DFT results

the lutetium barium copper oxide LuBa2Cu3O6 in P4/mmm, tetragonal was studied in PW91 (remark: doubtful), where its electronic DOS in a window of about ±0.4 eV centered on the Fermi energy equals 0.269 states/eV per atom.